Simulation summary

Crystal & Symmetry & Case & Method & Mean transverse strain [%] \\
\hline
trigonal Ti$_4$Al$_2$CN & P$\bar{3}$m1, No. 164 & -1% uniaxial strain along [1-100] & DFT-PBEsol & 0.199 \\